* amorphous Al2O3 on β-Ga2O3(-201), O vacancy with added 2 F (charge 0; 0.9 Å into the amorphous Al2O3 from the interface; nearest its centre are F at 0.9 Å, F at 1.3 Å and Al at 1.6 Å) in a stack: PBEsol on HSE06 geometries (remark: atoms' shifts narrowly missed their lab check; one small model of the interface; the glass has partly ordered) defect-induced initial-state Al 2p core-level shift for one atom 2.8 Å from the defect center 0.18 eV, mean defect-induced chemical shift of the oxygen 1s binding energy (initial state, 3 atoms at 2.9 Å from the defect centre) 0.04 eV, defect-induced initial-state O 1s core-level shift for one atom 3.0 Å from the defect center -0.32 eV, initial-state ΔBE(O 1s) due to the defect (single atom, 3rd highest ΔBE of 3 site types 3.2 Å from defect center) -0.35 eV, defect-induced O 1s XPS binding energy shift in the initial-state approximation for an atom located 3.2 Å from the center of the defect, ranked 2nd of the 3 types there in descending order of value -0.09 eV, defect-induced initial-state O 1s binding-energy shift for one atom 3.2 Å from the defect center (highest value among 3 site types at that distance) 0.09 eV
* amorphous Al2O3 between Mo(110) electrodes with 6.2 more O per nm², interstitial Cl (2.2 Å into the amorphous Al2O3 from the electrode's outer plane; nearest its centre are Cl at 0.0 Å, Al at 2.2 Å and Mo at 2.5 Å) in a stack: PBEsol on r2SCAN geometries (remark: atoms' shifts narrowly missed their lab check; one small model of the interface; the stack has a lower, rebuilt form; includes a wider rearrangement of the stack) defect-induced initial-state Al 2p core-level shift for one atom 2.2 Å from the defect center -0.12 eV, defect-induced initial-state Mo 3d core-level shift for one atom 2.5 Å from the defect center -0.37 eV, defect-induced initial-state Al 2p core-level shift for one atom 2.5 Å from the defect center -0.19 eV, defect-induced O 1s XPS binding energy shift in the initial-state approximation for the one atom of the lower-valued of 2 types located 2.7 Å from the center of the defect -1.02 eV, initial-state O 1s core-electron binding energy shift (ΔCEBE) induced by the defect on one atom lying 2.7 Å from its centre, the higher in value of 2 classes at that radius -0.55 eV, defect-induced O 1s XPS binding energy shift in the initial-state approximation for the one atom of the lower-valued of 2 types located 2.8 Å from the center of the defect -0.11 eV